Task: estimate the OFR2 result for a (001)-oriented tetragonal Ta2ZnO6 surface (#136) (18.3 Å film).
Answer: IP 7.00 eV